Calculated properties

Calculations on the reaction AlH3(N(CH3)3)* → AlH3* + N(CH3)3* on Al-terminated γ-TiAl(110) precovered with 7.3 Br per nm² (1.37 nm² cell) with harmonic transition-state theory on r2SCAN+rVV10//rev-vdW-DF2 (remark: the same calculation in rev-vdW-DF2 missed its lab check on clean surfaces' barriers; the surface itself rearranges; the layer rearranges into a lower form than its reference; an adsorbed state may be short-lived; it may split as it lands; the layer has a lower arrangement that the search missed; the barrier may be too high, as the path starts above the reactants' lowest state; the saddle has no imaginary mode on a rigid slab; counts from the reactant's rearranged layer; the top may be too high, as its layer is in a higher form than the reactant's; may include a further rebuilding of the surface; the slab's lower magnetic state isn't used; may be too fast, as any rise to the separated fragments isn't counted) yield a log10 of the forward rate constant in s⁻¹ at 200 °C of 0.3, a log10 of the forward rate constant in s⁻¹ at 300 °C of 2.6 and a log10 of the forward rate constant in s⁻¹ at 400 °C of 4.1.
Calculations on a Si atom (in I2Si; bonded to 2 I, and to 2 O of the surface) of the adsorbed product of the step O-H* + O-SiI3* → (O)2SiI2* + HI (earlier: SiI4 binds at O-H and loses I as HI) on a-SiO2 (4.1 OH/nm²) (coverage 0.69 × 10¹⁴ cm⁻²) with HSE06 ΔSCF on r2SCAN+rVV10 geometries (remark: not checked against measurements; one small patch, and a learned potential made the glass; the surface is metastable, as it has a lower form; the product may have lower forms) yield a Si 2p3/2 CLS relative to Si coordinated to 4 I in an isolated SiI4 molecule of 0.05 eV.
Calculations on an O atom (bonded to 1 Ga and 3 Zn; 3.16 Å from the defect) at an O vacancy (charge +2; the missing O was bonded to 2 Ga and 1 Zn; nearest metals Ga at 2.0 Å, Zn at 2.5 Å, Zn at 3.1 Å, Ga at 3.2 Å and Zn at 3.4 Å) in amorphous mixed oxide of indium, gallium and zinc in the atomic proportions 1:3:6 with r2SCAN (remark: such values missed their lab check; a learned potential made the glass; includes a lasting rearrangement of the glass) yield a ¹⁷O QCC (C_Q) of 3.57 MHz and an EFG asymmetry parameter η of 0.25.
With RPBE ΔSCF on r2SCAN+rVV10 geometries, we obtain for a Cl atom (bonded to B, and to Co of the surface; one of 3 alike) of intact adsorbed BCl3 on bare Co(0001) slab (coverage 1.19 × 10¹⁴ cm⁻²) (remark: its lab check passed, but had no case like this; at best metastable, as a reacted form is lower) a Cl 2p3/2 binding energy (referenced to the Fermi level, calibrated to one measured line) of 199.17 eV.
With r2SCAN, we obtain for a Ga atom (bonded to 4 O; 2.66 Å from the defect) at interstitial H (charge -1; as H on metal; nearest metals Ga at 1.7 Å, Ga at 1.9 Å, Ga at 2.7 Å, Ga at 3.3 Å and Ga at 3.4 Å) in amorphous gallium zinc oxide with an atomic Ga:Zn ratio of 5:1 (remark: such values missed their lab check; a learned potential made the glass; usually not the lowest form at this charge) a NQCC C_Q for Ga-71 of 17.4 MHz and an EFG asymmetry parameter η of 0.52.
With HSE06, we obtain for Si on Hf's site next to Si on Hf's site in monoclinic HfO2 [P21/c] (in its lowest form at each charge) (remark: not checked against measurements) a transition level (0/2−) above Ev of 4.83 eV, a pressure coefficient of the energy separation from the VBM up to the (0/-2) level of 25 meV/GPa and a pressure coefficient of the energy separation from the (0/-2) level up to the CBM of -25 meV/GPa.
With r2SCAN+rVV10, we obtain for the band of the Si-Si stretch of SiH bonded to two Cl and Si (mixed with the motion of the slab's own bonds; symmetric Si-Cl stretch of Cl bonded to Si; one mode per cell) at the reacting site after the step SiH2Cl2(g) → SiHCl2* + H* (at the two atoms of one dimer (bare Si and bare Si)) on clean Si0.5Ge0.5(001)-2×1 (2.5 nm² cell) (remark: the product may have lower forms) a portion of the band attributable to the stated motion of 32 %.
With HSE06, we obtain for As on N's site next to Zn on Ga's site in wurtzite GaN [P63mc] (in its lowest form at each charge) (remark: not checked against measurements) a hydrostatic strain-induced shift in formation energy for charge state q = -1 at ΔV/V = -1.5%, with EF at the valence band maximum of 347 meV, a hydrostatic strain-induced shift in formation energy for charge state q = -1 at ΔV/V = +1.5%, with EF at the valence band maximum of -340 meV, a strain-induced shift in formation energy under -2% in-plane biaxial strain on (001), q = -1, EF = E_VBM of 609 meV, a strain-induced shift in formation energy under +2% in-plane biaxial strain on (001), q = -1, EF = E_VBM of -747 meV, a formation enthalpy change of the defect in charge state -1 with uniaxial loading along [100] to -1% strain, preferred orientation, Fermi energy at the valence-band edge of 63 meV and a formation enthalpy change of the defect in charge state -1 with uniaxial loading along [100] to +1% strain, preferred orientation, Fermi energy at the valence-band edge of -146 meV.
Calculations on Li_{Os} in Os [P63/mmc] with r2SCAN (remark: not checked against measurements) yield a Li defect formation energy (reference: elemental bulk Li) of 1.28 eV.
With r2SCAN+rVV10, we obtain for one W atom adsorbed on two Pd monolayers grown pseudomorphically on Cu(100) (remark: this method missed its lab check on metal adatoms; a lower site may have been missed; the added element's arrangement is assumed; one such structure, met by chance) an Ead from the free atom, after surface incorporation or rearrangement of -10.334 eV.
Calculations on polar orthorhombic (Pca21) Hf0.25Zr0.75O2 with Gd on 6.25% of the cation sites and compensating vacancies on 1.56% of the O sites (stress-free, one quasi-random Zr23Hf7Gd2O63 cell, single domain, axis 1 the long one and 3 along the polarization as counted from fluorite) with r2SCAN (remark: not checked against measurements) yield an elastic stiffness constant C11 of 342 GPa, an elastic stiffness constant C22 of 372 GPa, an elastic stiffness constant C33 of 370 GPa, an elastic stiffness constant C23 of 123 GPa, an elastic stiffness constant C13 of 105 GPa and an elastic stiffness constant C12 of 135 GPa.
Calculations on the reaction C3H7* → H* + C3H6(g) (β-hydride elimination; the group's β H atom goes to the Si atom that bore the alkyl) at the two atoms of one dimer (Si-C3H7 and Si-H) on (001)-oriented Si with an otherwise H-saturated 2×1 surface reconstruction (simulation box cross-sectional area: 2.36 nm2) with HSE06-D3(BJ)//r2SCAN+rVV10 (remark: its k-points omit Γ, so the gap may be too wide) yield an energy of the slab's lowest unoccupied state relative to the vacuum level after reaction and removal of any gas-phase product of -3.22 eV.
With optB88-vdW//rev-vdW-DF2, we obtain for the dissociation of adsorbed Si3H8 into adsorbed SiH3SiH2 and SiH3 on Si-terminated TaSi2(10-12) with 15.7 preadsorbed F atoms per nm² (slab area 1.53 × 10⁻¹⁴ cm² per cell) (remark: the same calculation in rev-vdW-DF2 missed its lab check on clean surfaces' barriers; the surface itself rearranges; the layer rearranges into a lower form than its reference; an adsorbed state may be short-lived; the layer has a lower arrangement that the search missed; counts from the reactant's rearranged layer; the search may have missed a lower arrangement of the layer; may include a further rebuilding of the surface; no saddle, and the path may rise further) a ΔE from the separately adsorbed products to the top of the proposed path of 3.26 eV.
Calculations on the loss of one H atom from adsorbed CH3CH2I to the Mo(110) surface, leaving CH3CHI* and H*, at a PF3 precoverage of 3.6 per nm² (slab area 1.12 × 10⁻¹⁴ cm² per cell) with RPBE//rev-vdW-DF2 (remark: the path may rise further; only an estimate, as no saddle converged; further bonds break past the saddle; the top lies below the separated reactants or products) yield a forward barrier Ea,fwd, referenced to the adsorbed reactant of 1.02 eV and an Ea of the reverse step, with the products adsorbed apart as the reference of -0.52 eV.
Calculations on Pt_{i} in tetragonal PbTiO3 (best-case growth conditions for incorporation, μ_Pt = 0 eV with the elemental standard state as zero) with r2SCAN with HSE06 band edges (remark: a lower state may be missing; not checked against measurements) yield a formation energy at the VBM for charge state +2 of -0.29 eV and a formation energy with the Fermi level at midgap of 2.77 eV.
Calculations on the Si_{Zr}–Y_{Zr} complex in monoclinic ZrO2 (charge -1, C1 symmetry, local vibrational mode: the highest of 3) with PBEsol at r2SCAN's lattice (remark: its lab check passed, but had no case like this) yield an ω_harm of 888 cm⁻¹.
With PBEsol (partly with r2SCAN force constants) + T-matrix and Boltzmann transport, we obtain for La_{In} in cubic In2O3 (In site with C2 symmetry, charge state +2, free-carrier scattering neglected, defect concentration 1 × 10²⁰ cm⁻³) (remark: the same calculation in r2SCAN missed its lab check on dopants that give free carriers; the defect's scattering is probably a little low; rough, as an atom is too loosely held to be harmonic) a lattice thermal conductivity at room temperature with defect scattering from force-constant changes only of 7.51 W/m·K.
Calculations on an O atom (neighbours Ga at 1.83 Å (which has 4 O), Zn at 1.95 Å (4 O), In at 2.08 Å (6 O); 1.52 Å from the defect) at an O vacancy (charge +2; the missing O was bonded to 2 In and 1 Ga; nearest metals Ga at 2.2 Å, In at 2.3 Å, In at 2.4 Å, Zn at 3.0 Å and In at 3.0 Å) in amorphous mixed oxide of indium, gallium and zinc in the atomic proportions 4:1:1 (broadened by 1 eV, energy scale aligned to the experimental peak of ZnO) with r2SCAN with a full core hole (remark: not checked against measurements; a learned potential made the glass; includes a lasting rearrangement of the glass) yield an O K-edge XANES peak height (absolute cross section, peak 1 of 4) of 1.09 Mb, a peak absorption cross section at the oxygen K edge (2nd peak out of 4) of 1.01 Mb, a peak absorption cross section σ_peak at the oxygen K edge (3rd peak out of 4) of 0.46 Mb and an O K-edge XAS intensity at the top of peak 4 of 4 (as a cross section) of 0.49 Mb.
Calculations on gaseous Cu(OH)(dmap) (name: (1-dimethylamino-2-propoxo)(hydroxo)copper) with G0W0@ωB97X-D3(BJ)//ωB97X-D3(BJ) (remark: not checked against measurements) yield a binding energy of occupied level 1, counted from the highest, with levels of like energy grouped of 8.9 eV, a binding energy of occupied level 2, counted from the highest, with levels of like energy grouped of 9.1 eV, a binding energy of occupied level 3, counted from the highest, with levels of like energy grouped of 9.4 eV, a binding energy of occupied level 4, counted from the highest, with levels of like energy grouped of 9.8 eV, a binding energy of occupied level 5, counted from the highest, with levels of like energy grouped of 9.8 eV and a binding energy of occupied level 6, counted from the highest, with levels of like energy grouped of 10.2 eV.
With PBEsol ΔSCF on HSE06 geometries, we obtain for an Al atom (bonded to 3 N at 1.87 to 1.91 Å; 1.9 Å from the defect's centre; 1.0 Å into the Al0.25Ga0.75N from the interface at the N face (000-1) of GaN) at an N vacancy (charge 0; spin moment 1 μB; 1.6 Å into the Al0.25Ga0.75N from the interface at the N face (000-1) of GaN) in a stack of Al0.25Ga0.75N grown pseudomorphically on GaN(0001) (remark: atoms' shifts narrowly missed their lab check; one small model of the interface; the alloy is an ordered stand-in; the frozen core made Al's shifts 12% off in test molecules) an Al 2p initial-state shift referenced to the same atom without the defect of 0.65 eV.
With LAK with a full core hole on r2SCAN geometries, we obtain for an O atom (neighbours Ga at 1.82 Å (which has 4 O), In at 2.12 Å (6 O), In at 2.20 Å (6 O)) in amorphous indium gallium oxide with an atomic In:Ga ratio of 1:5 (melt-quench model no. 7, without defects, 1 eV smearing, energy calibration from the experimental ZnO peak position) (remark: such values missed their lab check; a learned potential made the glass) an O K-edge XANES onset energy at σ = 0.25 Mb of 531.91 eV, an O K-edge absorption centroid position in the 528–548 eV window of 538.60 eV, a 1st peak energy in O K-XANES (of 4 peaks) of 533.6 eV, an O K-edge XAS peak position (peak 2 of 4) of 536.2 eV, an O K-edge XANES peak position (peak 3 of 4) of 539.0 eV and an E_peak (O K-edge XAS, peak 4 of 4) of 544.3 eV.
Calculations on the B_{Al}–N_{i} complex in 2H-AlN (charge +1, spin 1, about Cs symmetry, nucleus: N with 1 N at 1.27 Å and 2 Al at 1.89 Å, part of the defect, 1.27 Å from the atom with the most spin) with r2SCAN on HSE06 geometries (remark: the ground state is unsure) yield a CQ(¹⁴N) of -1.91 MHz and a net spin within the atom's Voronoi cell of 0.724 electrons.
With r2SCAN + T-matrix and Boltzmann transport, we obtain for La_{Si} in 4H-SiC (4H, Si(k) site, neutral charge state, 1 unpaired electron, defect concentration 1 × 10²⁰ cm⁻³) (remark: this method missed its lab check; leaves out scattering by the defect's spin or reorientation) an average inverse relaxation time for phonon-defect scattering at 2 THz (mass term only) of 1.5 ns⁻¹, an average inverse relaxation time for phonon-defect scattering at 3 THz (mass term only) of 13 ns⁻¹, an average inverse relaxation time for phonon-defect scattering at 4 THz (mass term only) of 120 ns⁻¹, an average inverse relaxation time for phonon-defect scattering at 6 THz (mass term only) of 240 ns⁻¹, an average inverse relaxation time for phonon-defect scattering at 8 THz (mass term only) of 70 ns⁻¹ and an average inverse relaxation time for phonon-defect scattering at 12 THz (mass term only) of 65 ns⁻¹.
With r2SCAN+rVV10 on rescaled r2SCAN geometries, we obtain for nitrogen trapped by the titanium vacancy in TiB2 (titanium boride) [P6/mmm] (nitrogen with 2 B in its first coordination shell) (remark: not checked against measurements) an Eb of interstitial N to the vacancy (no ZPE, Eb > 0 for attraction) of 1.92 eV and a N–vacancy binding energy (relative to interstitial N, positive for attraction, with r2SCAN ZPE correction) of 1.95 eV.
Calculations on the reaction TiF4(g) + 37/12 SiH3CH3(g) → TiSi2(s) + 1/3 SiF3CH3(g) + 3/4 SiF4(g) + 13/4 H2(g) + 11/4 CH4(g) with ωB97M-V with measured sublimation enthalpies and rev-vdW-DF2's formation energy of the solid (remark: this method missed its lab check) yield a change in enthalpy on reaction, ΔH, at 298 K of -3.08 eV.
Calculations on solid Fe(C10H14O2)(CO)3 (C10H14O2 has SMILES CC(=O)OC1=CCC(C)(C)C=C1) (molecular crystal, space group P21/c, 4 formula units per primitive cell) with rev-vdW-DF2 (remark: this method missed its lab check on differences between like compounds; this functional's sublimation energies depend on the pseudopotentials) yield a static sublimation energy without vibrational contributions of 106.2 kJ/mol, an approximate solid-to-gas enthalpy change at 298 K (static energy change − 2RT) of 101.2 kJ/mol, an E_coh (relative to isolated molecules at the in-crystal geometry) of 108.4 kJ/mol and a negative of the intramolecular strain energy in the crystal of -2.2 kJ/mol.
With TASK on r2SCAN geometries, we obtain for GaAs (F-43m) with Hg on 6.25% of the Ga sites (1.4×10²¹ cm⁻³) (periodic array of neutral dopants, at the undoped r2SCAN lattice, no spin-orbit coupling) (remark: not checked against measurements) a doping-induced shift of the lowest sublevel of the split valence band edge of -0.817 eV, a Bloch spectral weight of the lowest level of the split VBM of 10 %, a valence band edge shift due to doping (second split component from the bottom) of 0.262 eV and a share of the valence-band-edge spectral weight in the second-lowest split level of 87 %.
Calculations on the gas-phase proton-transfer reaction Zr(NH2)Cl3 + NH3 → Zr(NH2)2Cl2 + HCl with ωB97X-D3(BJ) yield a S(TS) − S(separated reactants) at 298 K and 1 bar on the singlet spin surface of -154.1 J/(mol K) and a ΔZPE‡ (singlet, relative to separated reactants) of -5.2 kJ/mol.
With r2SCAN + T-matrix and Boltzmann transport, we obtain for V_Sb in AlSb (aluminum antimonide) [F-43m] (+1 charge state, 1 × 10²⁰ defects per cm³, excluding phonon scattering by free carriers) (remark: this method missed its lab check on dopants that give free carriers; the defect's scattering is probably a little low; a lower structure may have been missed; this charge state may not be the stable one) a lattice contribution to thermal conductivity at room temperature including boundary scattering with Lb = 20 nm of 3.27 W/m·K, a lattice contribution to thermal conductivity at room temperature including boundary scattering with Lb = 100 nm of 5.24 W/m·K and a lattice contribution to thermal conductivity at room temperature including boundary scattering with Lb = 1000 nm of 8.05 W/m·K.
Calculations on the reaction O-H* + SiHMe3 → O-SiMe3* + H2 (first ligand exchange) on hydroxylated Al2O3(0001) of the α phase, with 15.3 bridging OH groups per nm² (simulation box cross-sectional area: 1.37 nm2) with HSE06-D3(BJ)//r2SCAN+rVV10 yield an energy of the slab's lowest unoccupied state relative to the vacuum level after reaction and removal of any gas-phase product of -0.71 eV.
Calculations on gaseous RuBr(CO)4 (name: bromotetracarbonylruthenium) with G0W0@ωB97X-D3(BJ)//ωB97X-D3(BJ) (remark: not checked against measurements) yield a binding energy of occupied level 7, counted from the highest, with levels of like energy grouped of 10.7 eV, a binding energy of occupied level 8, counted from the highest, with levels of like energy grouped of 10.7 eV, a binding energy of occupied level 9, counted from the highest, with levels of like energy grouped of 11.2 eV, a binding energy of occupied level 10, counted from the highest, with levels of like energy grouped of 11.2 eV, a binding energy of occupied level 11, counted from the highest, with levels of like energy grouped of 15.2 eV and a binding energy of occupied level 12, counted from the highest, with levels of like energy grouped of 16.2 eV.
Calculations on vacancy-mediated migration of Ca in TaC (tantalum carbide) [Fm-3m] (substitutional on the Ta site, paired with V_Ta) with optB86b-vdW on r2SCAN geometries (remark: not checked against measurements) yield a vacancy–solute binding energy, positive for attraction of -0.11 eV.